Q: What does r²SCAN on r²SCAN+rVV10 geometries give for the adsorbed product of the step MoF6 → MoF5* + F* on Pt(111) (clean surface) (surface concentration Γ = 0.94 nm⁻²) (remark: the program warned about the relaxation's electronic state; the product may have lower forms)?
A: The WF after adsorption is 6.74 eV.

Q: What does ωB97M-V//ωB97X-D3(BJ) give for the gas-phase ion-pair formation e⁻ + BMe2(NC4H8) → BMe2⁻ + NC4H8⁺ (rearranged) + e⁻ (ligand: pyrrolidino) (remark: not checked against measurements)?
A: The Eth (thermochemical, 0 K) is 10.49 eV.

Task: estimate the PBEsol on r²SCAN+rVV10 geometries result for perovskite-phase PbTiO3 ((110) epilayer with +2% biaxial strain, sp. gr. P1, pseudocubic a ≤ b) (remark: not checked against measurements).
Answer: average Born effective charge of O along the a axis -3.27 e, avg. O Born effective charge (BEC, bb component) -2.92 e and average Born effective charge of O along the c axis -3.04 e

Q: What does r²SCAN+rVV10//rev-vdW-DF2 give for the reaction Si2Cl6* → 2 SiCl3* on Si-terminated Mo3Si(110) precovered with 17.7 Mo per nm² (1.35 nm² cell) (remark: the same calculation in rev-vdW-DF2 missed its lab check on clean surfaces' barriers; only an estimate, as no saddle converged; a reactant or product has no intact minimum; the clean surface's value is doubtful; it binds differently on the clean surface)?
A: The coverage-induced shift of the transition-state energy from its clean-surface value, both relative to the gas phase is -1.48 eV.

Q: What does transition-state theory on r²SCAN+rVV10 give for the reaction Y-O + NH3 → Y-NH2 + H-O of one molecule with one Y-O bond in amorphous Y2O3 network (for one 2.19 Å Y–O bond chosen for its low-energy transition state, attacked Y coordinated by 6 O, leaving O by 3 Y, Y–O–Y angles 113° and 124° to that bond) (remark: not checked against measurements; a learned potential made the glass; other bonds change too; may be several orders of magnitude too high; the search is unsure in glasses with a metal; the attacked bond doesn't fully break; includes a lasting rearrangement of the glass; no tunnelling or back reaction)?
A: The log₁₀ of the pseudo-first-order rate constant per bond in s⁻¹, in equilibrium with gas at 1 bar and 25 °C is 7.6.

Q: What does optB86b-vdW give for a bilayer of HfSSe (S-Hf-Se from the bottom) on HfS2 in AbC BcA stacking (sites lettered from the bottom, anions in capitals, strained to a common lattice) (remark: not checked against measurements)?
A: The change in electrostatic potential from the bottom vacuum to the top vacuum is 2.3 mV, the interlayer shear frequency ωS in the rigid-layer model is 9.6 cm-1 and the rigid-layer breathing mode frequency is 29.1 cm-1.

Task: estimate the LAK on r²SCAN geometries result for an O atom (bonded to 1 Ga and 2 Zn; 2.88 Å from the defect) at an O vacancy with one H 2.1 Å away (charge +1; as H on metal; the missing O was bonded to 3 Ga; the metals nearest to the vacant site are Ga at 1.9 Å, Ga at 2.2 Å, Ga at 2.4 Å, Zn at 2.6 Å and Zn at 2.7 Å) in a-Ga-Zn-O (cation ratio Ga:Zn = 1:2) (remark: such values missed their lab check; a learned potential made the glass).
Answer: ¹⁷O quadrupolar coupling constant C_Q 4.20 MHz

Task: estimate the r²SCAN+rVV10 on rev-vdW-DF2 geometries result for an ordered monolayer of the carboxylic acid C11H5F17O2 (R-COOH → RCOO* + ½ H2, R = 1H,1H,2H,2H-perfluorodecyl) on unmodified nickel (111) (1-molecule cell, 2.4 molecules/nm²) (remark: this kind of calculation missed its lab check; such changes were mostly too negative).
Answer: change in work function after coating (Δφ) 0.41 eV

Task: estimate the LAK on r²SCAN geometries result for a Zn atom (bonded to 4 O; 3.32 Å from the defect) at an O vacancy holding one H (charge +1; as H on metal; the missing O was bonded to 2 Ga and 1 Zn; nearest metals Ga at 1.9 Å, Ga at 2.0 Å, Zn at 2.6 Å, Zn at 3.0 Å and Zn at 3.4 Å) in a-Ga-Zn-O (cation ratio Ga:Zn = 1:5) (remark: such values missed their lab check; a learned potential made the glass).
Answer: ⁶⁷Zn quadrupolar coupling constant C_Q 25.9 MHz

Task: estimate the r2SCAN meta-GGA result for an O atom (bonded to 3 Ga; 3.58 Å from the defect) at an O vacancy (charge 0; the missing O was bonded to 1 In and 2 Zn; nearest metals Zn at 1.6 Å, In at 1.6 Å, Zn at 1.9 Å, Ga at 3.4 Å and Ga at 3.6 Å) in amorphous In-Ga-Zn oxide (In:Ga:Zn = 1:2:1) (remark: not checked against measurements; a learned potential made the glass; with the core hole its sign may differ).
Answer: O 1s BE shift (initial state only) vs. mean O BE of the defect-free film 0.06 eV and O 1s binding energy shift in the initial-state approximation, relative to the same atom without the defect -0.03 eV

Task: estimate the PBE0-D3(BJ)//ωB97X-D3(BJ) result for the formation of Sn(CH2)(CH3)3 and OH from Sn(CH3)4 and a free O atom via gas-phase abstraction (remark: the same calculation in ωB97M-V missed its lab check on activation energies).
Answer: transition-state enthalpy relative to the separated reactants at 298 K for the triplet pathway -1.9 kJ/mol

Q: What does PBEsol ΔSCF on r²SCAN+rVV10 geometries give for a surface Cu atom (bonded to 9 Cu, and to In of the adsorbate; level with the adsorbate-free surface's top heavy atom; one of 3 alike) beside intact adsorbed InCp on Cu(111) (clean surface) (surface concentration Γ = 1.14 nm⁻²) (remark: its lab check passed, but had no case like this)?
A: The EB(Cu 2p3/2) (EF = 0, calibrated to one experimental line) is 932.86 eV and the Cu 2p3/2 core-level shift with respect to the substrate line is 0.05 eV.

Q: What does PBEsol ΔSCF on r²SCAN+rVV10 geometries give for a surface O atom (bonded to 2 Ti, and to Ga of the adsorbate; level with the adsorbate-free surface's top heavy atom) beside intact adsorbed GaEt3 on clean anatase-TiO2(101) slab (surface concentration Γ = 0.86 nm⁻²) (remark: its lab check passed, but had no case like this)?
A: The binding energy Eb of the oxygen 1s level with respect to the vacuum level of the surface without adsorbates (calibrated to one measured line) is 535.80 eV and the O 1s core-level shift with respect to the substrate line is 0.13 eV.

Q: What does PBEsol (partly with r²SCAN force constants) + T-matrix and Boltzmann transport give for W on Ga's site in zinc-blende GaSb in F-43m (charge +1, 2 unpaired electrons, no free-carrier scattering, 1e20 defects/cm³) (remark: the same calculation in r2SCAN missed its lab check on dopants that give free carriers; the defect's scattering is probably a little low; leaves out scattering by the defect's spin or reorientation; the host's gap nearly or wholly closes in this functional)?
A: The average phonon-defect scattering rate at 0.5 THz is 0.21 ns⁻¹, the average phonon-defect scattering rate at 1 THz is 8.8 ns⁻¹, the average phonon-defect scattering rate at 1.5 THz is 64 ns⁻¹, the average phonon-defect scattering rate at 2 THz is 52 ns⁻¹ and the average phonon-defect scattering rate at 3 THz is 16 ns⁻¹.

Q: What does ωB97M-V/C-PCM//B3LYP-D4 give for the splitting of the Si–H bond of the silicon-mimicking cluster Si(SiH3)2F-H by a water molecule with H3PO4 assisting in aqueous media (3 additional explicit water molecules, 1 M etchant, associative mechanism) (remark: this method missed its lab check)?
A: The maximum Gibbs energy rise from the reactants or any minimum to a later transition state at 25 °C is 91.0 kJ/mol and the per-bond log10 TST rate (rate in s⁻¹) for 1 M etchant at T = 25 °C is -3.2.

Task: estimate the ωB97X-D3(BJ) result for gaseous CoCp(CO)(SMe2) (name: carbonyl(cyclopentadienyl)(dimethyl sulfide)cobalt) (remark: a ground state's spin is unsure).
Answer: Hirshfeld charge on Co -0.07 e, cyclopentadienyl Hirshfeld charge q(Cp) -0.07 e, Hirshfeld charge of the carbonyl ligand -0.11 e and total Hirshfeld charge on the Me₂S ligand 0.24 e

Q: What does LAK on r²SCAN+rVV10 geometries give for 2H-MoSe2 (P63/mmc) with S on 2.08% of the Se sites (6.7×10²⁰ cm⁻³) (bulk layered crystal, periodic array of neutral dopants, at the undoped r2SCAN+rVV10 lattice, no spin-orbit coupling) (remark: not checked against measurements)?
A: The energy of the conduction valley at 0.25 of the way from K to H relative to the band edge in the undoped host is 0.172 eV, the shift on doping of the conduction valley located 0.25 of the way from K to H relative to the conduction band minimum is -0.016 eV, the energy depth of the K valence valley under the valence band edge, undoped host is 0.315 eV and the change on doping of the energy by which the K valence valley sits below EV is 0.013 eV.

Task: estimate the DD-PBE0 on HSE06 geometries result for the N_O-Sr_La complex in A-lanthana (q = +3, S = 1/2, 4-fold coordinated O site with a mean La–O distance of 2.39 Å, approximate C1 symmetry).
Answer: N↑ − N↓ summed over all La atoms 0.02 electrons, N↑ − N↓ summed over all N atoms 0.58 electrons, N↑ − N↓ summed over all O atoms 0.40 electrons and N↑ − N↓ summed over all Sr atoms 0.00 electrons

Q: What does HSE06 + one-dimensional multiphonon theory give for the point defect Rh_Ga in zinc-blende gallium phosphide in F-43m (spin-polarized, total moment 0 μB at charge state +2 and 1 μB at charge state +1) (remark: such values missed their lab check badly, and real capture can be far faster)?
A: The hole capture cross section by direct multiphonon emission at room temperature for the defect in charge state +1 is 3.2e-16 cm², the hole capture cross section by direct multiphonon emission at 150 K for the defect in charge state +1 is 1.1e-16 cm², the hole capture cross section by direct multiphonon emission at 450 K for the defect in charge state +1 is 4.7e-16 cm², the hole capture coefficient Cp at room temperature by direct multiphonon capture, initial charge state +1 is 4.6e-09 cm³/s and the thermal activation energy of σp near 300 K, hole capture by the defect in charge state +1 is 0.03 eV.

Q: What does r²SCAN with HSE06 band edges give for the point defect C_P in gallium aluminum phosphide Ga3AlP4 in P-43m (atomically ordered alloy, growth limit most favourable to defect formation, carbon and phosphorus chemical potentials of 0 and -1.05 eV, respectively, measured from the elements) (remark: not checked against measurements)?
A: The energy of formation for net charge -1 with the electron chemical potential at the VBM is 2.34 eV and the E_form (EF at midgap) is 1.20 eV.

Q: What does HISS give for a Si vacancy defect near the (001) Si/Si4O5N2 interface (0.6 Å into the Si from interface 2, at a site bonded to 2 O + 2 Si, Fermi level at the VBM of Si, against Si) (remark: one site in one model; includes a wider rearrangement of the stack; its rebonding leaves an atom further out short of a bond; not checked against measurements)?
A: The formation energy, charge state +2 is 3.68 eV.

Task: estimate the BEEF-vdW on rev-vdW-DF2 geometries result for an ordered monolayer of the carboxylic acid C3H6O2 (R-COOH → RCOO* + ½ H2, R = ethyl) on pristine RuAl(110) (1-molecule cell, 3.99 molecules/nm²) (remark: not checked against measurements; r2SCAN+rVV10's magnetism here may be an artefact).
Answer: monolayer formation energy per molecule from the uncoated substrate and the vapor (negative values favorable) -1.14 eV and work function of the unfunctionalized surface 4.91 eV

Task: estimate the PBEsol ΔSCF on r²SCAN geometries result for the F_O-V_O complex in hafnon (hafnium silicate) (charge +3, atom: Hf with 7 O at 2.08 to 2.28 Å and 1 F at 2.20 Å, 2.2 Å from the defect) (remark: such values missed their lab check, which had only other elements; the frozen core may make Hf's shifts 10 to 20% too large).
Answer: Hf 4f core-level shift relative to the perfect crystal 0.89 eV

Q: What does LAK on r²SCAN geometries give for α-Ga2O3 (R-3c) doped with Nb on 6.25% of the Ga sites (2.6×10²¹ cm⁻³) (neutral dopants arranged periodically, fixed undoped r2SCAN cell, without spin-orbit interaction) (remark: not checked against measurements; one dopant per cell can't show mixed charge states)?
A: The number of itinerant carriers in the host bands per dopant is 0.00.

Q: What does RPBE on rescaled r²SCAN geometries (VASP) give for magnesium on a silver site at a coherent twin boundary (CTB) on (111) in silver in Fm-3m (remark: not checked against measurements)?
A: The E_seg at the site nearest the fault plane, negative for binding is -0.009 eV.

Q: What does HISS + one-dimensional multiphonon theory with HSE06 coupling give for Sn on In's site next to Zn on Ga's site in InGaZnO4 in P2/m (with its cations ordered, on the In site with 6 O neighbours at a mean 2.19 Å, net spin 1 μB at charge +1 and 0 μB at charge 0) (remark: other routes probably dominate; such values missed their lab check badly, and real capture can be far faster)?
A: The σn (direct multiphonon, 300 K, q = +1) is 7.2e-24 cm².

Task: estimate the PBEsol on r²SCAN geometries result for solute Sc atoms in hafnium diboride in P6/mmm (rich limits from the elemental reference phases or the onset of spontaneous vacancy formation, neglecting secondary compound phases) (remark: the same calculation in r2SCAN missed its lab check; may not be converged with the cell's size; this route is in doubt).
Answer: equilibrium activation energy Q for diffusion via Hf vacancies in the Hf-rich limit, measured from its lowest-energy site 11.85 eV and B-rich equilibrium activation enthalpy of diffusion via V_Hf, with its most stable site as the zero of energy 8.61 eV

Task: estimate the r²SCAN molecular dynamics result for one impact of a neutral 25 eV Br atom on bare Si(100), with buckled dimers (p(2×2)) (incident along the normal, aimed at a point 0.1 Å from the highest Si atom, on a line that passes 0.10 Å from Si at the top and 1.82 Å from Si 1.4 Å below the top, slab at 0 K, depths below the host's highest atom, negative above it) (remark: one trajectory, not a mean).
Answer: instantaneous depth of the bombarding particle 1.1 fs into the trajectory -3.96 angstrom, instantaneous depth of the bombarding particle 9.1 fs into the trajectory -3.33 angstrom, instantaneous depth of the bombarding particle 17 fs into the trajectory -2.70 angstrom, instantaneous depth of the bombarding particle 24.7 fs into the trajectory -2.07 angstrom, instantaneous depth of the bombarding particle 33 fs into the trajectory -1.45 angstrom and instantaneous depth of the bombarding particle 48 fs into the trajectory -0.83 angstrom

Q: What does RPBE//r²SCAN+rVV10 give for the reaction O-H* + (O)2AlEt* → (O)3Al* + C2H6 (later ligand exchange; following O-H* + AlEt3 → O-AlEt2* + C2H6 and then O-H* + O-AlEt2* → (O)2AlEt* + C2H6; the grafted Al is bonded to two O and one OH of the surface) on hydroxylated α-Al2O3(0001), with 15.3 bridging OH per nm² (1.37 nm² cell) (remark: not checked against measurements)?
A: The reaction energy to the separated products is -0.52 eV, the reaction energy, final state = products on the surface before desorption is -0.40 eV and the energy required to desorb the gaseous product is -0.12 eV.

Q: What does r2SCAN meta-GGA give for W on Hf's site in HfO2 in Pca21 (net spin 0 μB at charge -4 and 1 μB at charge -5) (remark: one charge is never the lowest (negative U); an unsure charge correction; one charge would lose its carrier to a band; the host itself traps this carrier about as well; this method missed its lab check)?
A: The (4-/5-) charge transition level above the VBM is 5.00 eV and the (4-/5-) charge transition level below the CBM is -0.06 eV.

Task: estimate the HSE06 hybrid DFT result for the point defect Cr_Zr in m-zirconium dioxide (charge +1, spin 1/2, about C1 symmetry, nucleus: Zr with 7 O at 2.06 to 2.31 Å, 3.33 Å from the atom with the most spin) (remark: not checked against measurements).
Answer: quadrupolar coupling constant of ⁹¹Zr -32.9 MHz and η 0.29

Task: estimate the r²SCAN with semicore states result for a Ga atom (bonded to 5 O at 1.88 to 2.11 Å) in amorphous In-Ga-Zn oxide (In:Ga:Zn = 3:2:1) (defect-free, quenched sample 3) (remark: such values missed their lab check; a learned potential made the glass).
Answer: quadrupole interaction constant C_Q of the ⁷¹Ga nucleus 5.7 MHz